DFT results

Lu2GaAlO6 in R3, #146, keeping the In2GaAlO6 lattice; PBE (remark: without LO-TO splitting); highest phonon wavenumber at q = 0 (without LO–TO splitting): 666 1/cm
ZrWN2 in P-6m2, #187, 7.5 GPa; r2SCAN; atomic volume: 10.7 Å³ per atom
SrAl2TiO6 in R32, #155; r2SCAN; atomic volume: 10.1 Å³ per atom
Ca2AuAg in Fm-3m, #225; LDA; enthalpy of formation: -0.57 eV/atom
RuIrCuAl in P4mm; SevenNet-l3i5 (machine-learned potential); elastic constant C44: 106.4 GPa; Voigt-Reuss-Hill Poisson ratio ν_VRH: 0.364; longitudinal acoustic velocity (polycrystalline average): 5.026 km/s; v_t (polycrystal): 2.325 km/s; θ_D^el: 327.2 K
Hg6Si2O7, sheet; PBE; theoretical E_g^dir: 2.230 eV
CdZn3O4 in P1, P1 order with 42% unlike pairs; WC; atomic volume: 12.8 Å³ per atom
Lu3ScV4O16 in C222, #21; PBE+U; a: 6.260 Å; unit-cell edge length b: 9.918 Å; lattice parameter c: 9.927 Å